Simulation summary

At the harmonic transition-state theory on r2SCAN+rVV10//rev-vdW-DF2 level, the reaction Mo(OH)N* → MoN* + OH* on Mo/N-terminated β-Mo2N(001) (remark: the same calculation in rev-vdW-DF2 missed its lab check on barriers) shows a log10 of the forward rate constant in s⁻¹ (200 °C) of -2.2, a log10 of the forward rate constant in s⁻¹ (300 °C) of 0.4, a log10 of the forward rate constant in s⁻¹ (400 °C) of 2.2 and a log10 of the backward rate constant in s⁻¹ (300 °C, per site at unit coverages) of 9.8.
At the RPBE//r2SCAN+rVV10 level, the etch step (*Ge)(*GeH)2GeF + HF(g) + NH3(g) → (*Ge)(*GeH)GeF2 + *GeH2 + NH3(g) (HF breaking the Ge-Ge chain bond, with NH3 as the proton's relay) on H-covered Ge(110) with one adatom bound to each topmost Ge (1.36 nm² cell) (remark: not checked against measurements) shows a co-adsorption energy of both molecules before reaction (negative if bound) of -0.50 eV, a reaction energy (from the separated reactants to the separated products) of 1.02 eV, a reaction energy (from the separated reactants to the adsorbed products, before desorption) of 1.04 eV and a desorption energy of the gaseous product of -0.02 eV.
According to optB88-vdW//rev-vdW-DF2, N(CH<sub>3</sub>)<sub>2</sub> adlayer on the Al/Rh-terminated RhAl(110) surface (1.01 nm² cell) (remark: not checked against measurements) has a mean formation energy per adsorbate (1.0 per nm², against CH4(g), NH3(g) and H2(g)) of 1.28 eV, a mean formation energy per adsorbate (2.0 per nm², against CH4(g), NH3(g) and H2(g)) of 1.22 eV, a mean formation energy per adsorbate (3.0 per nm², against CH4(g), NH3(g) and H2(g)) of 1.24 eV, a mean formation energy per adsorbate (4.0 per nm², against CH4(g), NH3(g) and H2(g)) of 1.21 eV, a mean formation energy per adsorbate (4.9 per nm², against CH4(g), NH3(g) and H2(g)) of 1.52 eV and a mean formation energy per adsorbate (5.9 per nm², against CH4(g), NH3(g) and H2(g)) of 1.85 eV.
According to PBEsol on r2SCAN+rVV10 geometries, N_O at the head-to-tail 90° (011) DW in o-HfO<sub>2</sub> (Pca21) (a twin that exchanges b and c, by the operation (a,c,b), charge -1, defect at (0.25, 0.75, 0.25) of the non-polar parent's cell, O site 3-fold in one domain and 4-fold in the other, one defect per 74 Å² of wall, wall moving with oxygen staying in its cation tetrahedron) (remark: not checked against measurements) has a barrier for the same area of wall without the defect of 0.079 eV.
At the transition-state theory on optB88-vdW//r2SCAN+rVV10 level, HfCl4 adsorbed on a full inhibitor layer of aniline (bound by aniline + OH* → C6H6N* + H2O; 4.5 per nm²) on amorphous Al<sub>2</sub>O<sub>3</sub> surface bearing 7.2 OH groups per nm² (1.11 nm² cell) (remark: not checked against measurements; one patch of a glass that a learned potential made; the slab has a lower form; with estimated vibrations) shows a log10 of the rate constant of molecular desorption in s⁻¹ (150 °C) of 12.4.
At the RPBE//r2SCAN+rVV10 level, the reaction Ta(NtBu)(NMe2)3 → C10H26N4Ta* + H* (by C-H scission; Ta(NtBu)(NMe2)3 = (tert-butylimido)tris(dimethylamido)tantalum) on bare Mo(110) surface (1.12 nm² cell) (remark: r2SCAN+rVV10 missed its lab check on barriers; crowded by its periodic images) shows an activation barrier (from the adsorbed state) of 0.86 eV and a transition-state energy (relative to the separated reactants) of 0.87 eV.
At the ωB97X-D3(BJ) level, the transition state of the gas-phase ligand exchange Ir(MeCp)(chd) + Al(CH3)3 → Ir(CH3)(chd) + Al(MeCp)(CH3)2 (singlet path, step 1 of 2; chd: 1,3-cyclohexadiene) shows a Al-C distance (bond that the reaction forms) of 2.40 Å and a Al-C Mayer bond order (bond that the reaction forms) of 0.35.
According to ωB97X-D3(BJ), gaseous ZrF4(C2H4) (name: (ethylene)tetrafluorozirconium) has a largest F-Zr-F angle of 116 degrees.